Simulation summary

DFT (PBEsol) predicts that Be2PbS3 in #164 has a lowest zone-centre optic mode frequency (negative when imaginary) of -203.8 1/cm.

DFT-LDA predicts that CoAg3C6P6 in P-31m (remark: doubtful: it relaxed to a cell whose proportions differ from the given one's by over 8%) has a lowest zone-centre optic mode frequency (negative when imaginary) of -59.74 1/cm, an average high-frequency dielectric constant of 10.22 and a polarization-averaged long-wavelength refractive index of 3.197.

r²SCAN+D3(BJ) predicts that TiSnS2Te2 in #156 has a lowest zone-centre optic mode frequency (negative when imaginary) of 19.04 1/cm.

r2SCAN meta-GGA predicts that Hf2CuPd in Fm-3m has a lowest zone-centre optic mode frequency (negative when imaginary) of 69.88 1/cm.

DFT (PBEsol) gives ordered Sr0.5Ca0.5PbO3 in #26 a lowest zone-centre optic mode frequency (negative when imaginary) of 41.94 1/cm.

PET-MAD-S 1.6 (machine-learned potential) gives thortveitite-type In2Si2O7 (+2% uniaxial strain along [001]) a lowest zone-centre optic mode frequency (negative when imaginary) of 108.1 1/cm.

rVV10 gives TiSn2Se6 in #12 (-1% biaxial strain in the (001) plane) a lowest zone-centre optic mode frequency (negative when imaginary) of -76.98 1/cm.

HSE06 hybrid DFT predicts that Sr2Au3Ge in #166 (+1.5% biaxial strain in the (0001) plane, other dimensions held) has a lowest zone-centre optic mode frequency (negative when imaginary) of 26.44 1/cm.

HSE06 hybrid DFT predicts that Cs2LiInCl6 in #164 (+1.5% uniaxial strain along [1-100], other dimensions held) has a lowest zone-centre optic mode frequency (negative when imaginary) of 28.17 1/cm.

HSE06 hybrid DFT predicts that OsSi2 in #225 (on the lattice of FeSi2) has a lowest zone-centre optic mode frequency (negative when imaginary) of 391.1 1/cm.

DFT (PBEsol) gives Hf2NbRh6Zn3 in #71 (-1.5% uniaxial strain along [010]) a lowest zone-centre optic mode frequency (negative when imaginary) of 69.10 1/cm.

HSE06 hybrid DFT gives KZn2BO3Cl2 in R32 a lowest zone-centre optic mode frequency (negative when imaginary) of 46.32 1/cm.

r2SCAN meta-GGA predicts that CsInCl2 in #15 has a lowest zone-centre optic mode frequency (negative when imaginary) of 23.60 1/cm, an average high-frequency dielectric constant of 3.244 and a polarization-averaged long-wavelength refractive index of 1.801.

SevenNet-l3i5 (machine-learned potential) gives Au3Cu in #123 a lowest zone-centre optic mode frequency (negative when imaginary) of 50.14 1/cm.

r2SCAN meta-GGA predicts that ordered AlAs0.25Sb0.75 in #156 (+3% uniaxial strain along [0001]) has a lowest zone-centre optic mode frequency (negative when imaginary) of 45.94 1/cm, an average lattice thermal conductivity at room temperature of 34.70 W/(m·K), a lattice thermal conductivity perpendicular to the c axis at room temperature of 38.17 W/(m·K), a κL along the c axis at room temperature of 27.75 W/(m·K) and a κl,avg (300 K, no isotope scattering) of 35.87 W/(m·K).

HSE12s predicts that wolframite-type ScTaO4 in P2/c (-0.75% biaxial strain in the (010) plane) has a lowest zone-centre optic mode frequency (negative when imaginary) of 124.2 1/cm.

HSE06 hybrid DFT predicts that Ta3In in #223 (at 6 GPa) (remark: doubtful) has a lowest zone-centre optic mode frequency (negative when imaginary) of -56.77 1/cm.

Stillinger-Weber (force field) gives ordered HgSe0.75Te0.25 in #8 a lowest zone-centre optic mode frequency (negative when imaginary) of 42.37 1/cm.

DFT (PBEsol) predicts that NiAlAs in #216 has a lowest zone-centre optic mode frequency (negative when imaginary) of 203.2 1/cm.

DFT (PBEsol) gives CdZn6S7 in #160 a lowest zone-centre optic mode frequency (negative when imaginary) of 31.86 1/cm.

SevenNet-l3i5 (machine-learned potential) gives rock-salt InN in Fm-3m (+1.5% uniaxial strain along [110]) a lowest zone-centre optic mode frequency (negative when imaginary) of 234.5 1/cm.

r²SCAN+rVV10 predicts that ZrSn2Te6 in #162 (remark: doubtful: it relaxed to a cell whose proportions differ from the given one's by over 8%) has a lowest zone-centre optic mode frequency (negative when imaginary) of 19.06 1/cm.

HSE06 hybrid DFT predicts that NiSi2 in Fm-3m has a lowest zone-centre optic mode frequency (negative when imaginary) of 312.7 1/cm.

DFT (PBEsol) gives KGeNO in #59 a lowest zone-centre optic mode frequency (negative when imaginary) of -365.1 1/cm.

r2SCAN meta-GGA predicts that wurtz-stannite Ag2CdSiS4 (+2.4% biaxial strain in the (010) plane) has a lowest zone-centre optic mode frequency (negative when imaginary) of 33.88 1/cm, an average high-frequency dielectric constant of 5.786 and a polarization-averaged long-wavelength refractive index of 2.405.

MACE-MPA-0 (machine-learned potential) gives LaRh2Zn2B in #123 a lowest zone-centre optic mode frequency (negative when imaginary) of 83.77 1/cm.

r²SCAN+D4 gives RbInO2 in #166 (on the lattice of KInO2) a lowest zone-centre optic mode frequency (negative when imaginary) of 100.8 1/cm, an average high-frequency dielectric constant of 3.757, a polarization-averaged long-wavelength refractive index of 1.938 and a birefringence n∥ − n⊥ relative to the optic axis of -0.127.

DFT (PBEsol) gives Rb3AgI4 in #65 (on the lattice of Rb3InI4) a lowest zone-centre optic mode frequency (negative when imaginary) of -41.70 1/cm, an average high-frequency dielectric constant of 3.251 and a polarization-averaged long-wavelength refractive index of 1.803.

r2SCAN meta-GGA predicts that Ga3AsSb2 in #115 has a lowest zone-centre optic mode frequency (negative when imaginary) of 44.80 1/cm, an average lattice thermal conductivity at room temperature of 20.82 W/(m·K), a lattice thermal conductivity perpendicular to the c axis at room temperature of 23.08 W/(m·K), a κL along the c axis at room temperature of 16.32 W/(m·K) and a κl,avg (300 K, no isotope scattering) of 21.23 W/(m·K).

DFT (PBEsol) gives InGa2BP4 in R3m a lowest zone-centre optic mode frequency (negative when imaginary) of 49.41 1/cm.

GFN1-xTB (tight binding) gives In4NPAs2 in #82 a lowest zone-centre optic mode frequency (negative when imaginary) of 26.18 1/cm.

DFT-LDA gives TiTaNbAl in #216 (on the lattice of TiTaMoAl) a lowest zone-centre optic mode frequency (negative when imaginary) of 150.2 1/cm.